With a mean-field microkinetic model on rev-vdW-DF2 (worse than guessing on published processes), we obtain for Ir growth on Ir(211) by thermal ALD with alternating Ir(EtCp)(chd) and CH3OH pulses (doses: 10 Pa for 2 s then 100 Pa for 10 s, with 5 s purges, chd: 1,3-cyclohexadiene) (remark: this model missed its lab check; every site acts as a step edge in the model; the precursor already loosens a ligand as it lands; the model has no sink for the precursor's carbon, so any that stays limits growth; no growth of Ir, with solid C favoured; that may be false, as this functional puts deposition too far uphill; not yet steady) a net Ir gain per ALD cycle at a substrate temperature of 400 °C of 0.053 atoms/nm².